First-principles data

r2SCAN+rVV10 run on lone Mg adatom on an octahedrally coordinated (1T) SnS2 monolayer finished: d_TS(ad–S), shortest, lowest-barrier hop = 2.33 Å, height above the topmost atom of the clean surface at the saddle point of the lowest-barrier hop = 0.67 Å, net atomic charge from Bader analysis at the saddle of the easiest hop = 1.66 e, adatom spin moment magnitude (Hirshfeld) at the lowest-barrier hopping saddle point = 0.00 μ_B
r2SCAN+rVV10 run on isolated Ti adatom on monolayer WS2 under 1.5% biaxial tensile strain finished: nearest-neighbour distance to S at the preferred adsorption site = 2.36 Å, adatom z coordinate at its ground-state site, with the clean surface's topmost atom at z = 0 = 1.47 Å, QTAIM (Bader) charge at the minimum-energy site = 1.10 e, unsigned Hirshfeld spin moment of the adatom in its ground-state adsorption site = 2.25 μ_B
r2SCAN+rVV10 run on lone Ir adatom on an octahedrally coordinated (1T) ZrS2 monolayer finished: nearest-neighbour distance to S at the preferred adsorption site = 2.28 Å, adatom z coordinate at its ground-state site, with the clean surface's topmost atom at z = 0 = 0.48 Å, QTAIM (Bader) charge at the minimum-energy site = -0.07 e, unsigned Hirshfeld spin moment of the adatom in its ground-state adsorption site = 0.58 μ_B